First-principles data

| Crystal | Symmetry | Case | Functional | E_surf [J m-2] |
|---|---|---|---|---|
| orthorhombic Ti2CN (0 1 0) surface | Pmmn, #59 | 8.5 Å film | GGA-PBEsol | 1.60 |
| trigonal Si3C (11-20) surface | P3m1, #156 | 5.1 Å film | r²SCAN | 1.06 |